Calculated properties

GGA-PBEsol predicts that La3ScAl4O12 (space group Im-3m) (remark: doubtful: the cell and its end members may not have kept one structure) has an energy of mixing from LaAlO3 and ScAlO3 in the Pm-3m structure of 9.979 meV/atom.